First-principles data

Formula & Symmetry & Case & Method & Remark & Density of states within about 0.4 eV of the Fermi level [states/eV per atom] \\
\hline
Ca$_3$Au$_8$Sn$_3$ & No. 2 & - & vdW-DF2 & - & 0.389 \\
Ca$_2$Cu$_4$ZnSi$_3$ & No. 115 & - & DFT (PBEsol) & - & 0.397 \\
CaAu2AgZn2 & P-3m1 & - & r2SCAN meta-GGA & - & 0.351 \\
Al6Cu2CoIr & No. 156 & Ni_Cu center (next to 8 Al and 3 Co), with 25% nickel & DFT-LDA & - & 0.347 \\
ordered Zr$_{0.5}$Ti$_{1.5}$Mn & No. 123 & - & HSE06 hybrid DFT & - & 0.604 \\
VMnGa & No. 107 & neutral antisite vanadium on the gallium sublattice, 27-atom cell & mBEEF & - & 0.662 \\
Zr$_8$N$_2$O$_3$ & No. 12 & $\mathrm{Hf_{Zr}}$ (next to 1 N and 3 O), 1 in 16 & DFT (PBEsol) & - & 0.461 \\
RuPd$_7$ & No. 225 & $\mathrm{O_{i}}^{0}$, 32-atom cell & HLE17 & - & 1.531 \\
Y$_4$PtGa$_3$ & No. 8 & $\mathrm{Pt_{Y}}^{0}$ (next to 5 Ga and 2 Pt), 32-atom cell & DFT (PBEsol) & doubtful: it relaxed to a cell whose proportions differ from the given one's by over 8% & 0.748 \\
hexagonal Nb$_5$Si$_3$ & - & $\mathrm{W_{Si}}$, 16.7% W & r2SCAN+SOC & - & 0.711 \\
AuCuSn2 & P-1 & Pt substituting for Au (site 1 of 2), 1 in 6 & N12 & - & 0.345 \\
Ca$_2$AgIn$_8$ & No. 123 & - & DFT (PBEsol) & - & 0.423 \\